Calculated properties

formula & space group & theory & mean electron mass [m_e] \\
\hline
Li4B9S9 & P-1 & r2SCAN & 2.40 \\
C16H20S2 & C2221 & r2SCAN+rVV10 & 3.40 \\
PbVI4 & C2/m, No. 12 & r2SCAN+U+rVV10 & 1.60 \\
FeCrO2F2 & Pmm2 & r2SCAN+U+rVV10 & 4.00 \\
Ba2MgAs2 & P21/c, No. 14 & r2SCAN+rVV10 & 1.10 \\
NiPdTeO6 & P42nm, No. 102 & r2SCAN+U & 0.78 \\
BiAuTe2 & R-3m & r2SCAN+rVV10 & 0.22 \\
BeGaAlSe4 & I-4, No. 82 & r2SCAN & 0.24 \\
Tl2NdTbSe4 & P2/m, No. 10 & r2SCAN+rVV10 & 0.77 \\
Sr2GaSbS5 & Cmc21, No. 36 & r2SCAN & 0.39 \\
Tl3CuCd2F9 & C2/m & r2SCAN & 2.60 \\
LiCa2NS & P4/mmm, No. 123 & r2SCAN & 0.46 \\
BaSnAs2 & I-42d & r2SCAN+rVV10 & 0.45 \\
La2YInO6 & P21/c & r2SCAN & 0.64 \\
MgS & P63/m, No. 176 & r2SCAN+rVV10 & 0.35 \\
La3GdCu2O8 & P4mm, No. 99 & r2SCAN & 0.78 \\
K2NaInH6 & Fm-3m & r2SCAN & 0.36 \\
Rb2YbCdAs2 & P-4m2 & r2SCAN+rVV10 & 0.60 \\
HgN2Br2 & C2/m, No. 12 & r2SCAN+rVV10 & 1.40 \\
TaS2BrCl & P-1, No. 2 & r2SCAN+rVV10 & 1.80 \\
MnV(PO4)2 & P21/m, No. 11 & r2SCAN+U & 5.90 \\
FeAsSe & P21, No. 4 & r2SCAN & 3.90 \\
La2MgS4 & Pnma & r2SCAN+rVV10 & 1.20 \\
RbMnOsO6 & P312, No. 149 & r2SCAN & 7.20 \\
K4Np3PuS8 & R-3m, No. 166 & r2SCAN+rVV10 & 6.00 \\
TlCuRuCl6 & P21, No. 4 & r2SCAN+rVV10 & 14.00 \\
Li2CrTc3O8 & R3m, No. 160 & r2SCAN+U & 3.80 \\
Sr6UO8 & Fm-3m & r2SCAN+U & 0.75 \\
C10H16O3 & P21, No. 4 & r2SCAN+rVV10 & 16.00 \\
Ba2ZnSi2O7 & C2/c, No. 15 & r2SCAN & 0.44 \\
Tl4Ce3NpS8 & R-3m, No. 166 & r2SCAN+rVV10 & 7.10 \\
Y2In3NpTe6 & C2/m & r2SCAN+rVV10 & 0.62 \\